r²SCAN predicts that Al$_{2}$Cu$_{3}$Pt$_{3}$ (R$\bar{3}$m) (remark: doubtful: it includes the strain energy of another functional's geometry) has an enthalpy of formation of -0.43 eV per atom.